Simulation summary

| compound | case | functional | remark | Arrhenius E_des for intact molecular desorption at 250 °C [eV] | log10 of the attempt frequency for molecular desorption in s⁻¹ at 250 °C | log10 of the molecular desorption rate constant in s⁻¹ at 150 °C | log10 of the molecular desorption rate constant in s⁻¹ at 250 °C | log10 of the molecular desorption rate constant in s⁻¹ at 350 °C | log10 of the molecular desorption rate constant in s⁻¹ at 450 °C |
|---|---|---|---|---|---|---|---|---|---|
| bare Mo(110) | tetrakis(dimethylamido)zirconium adsorbed, 1.12 nm² cell | transition-state theory on r2SCAN+rVV10 | crowded by its periodic images | 3.86 | 23.5 | -22.5 | -13.7 | -7.8 | -3.5 |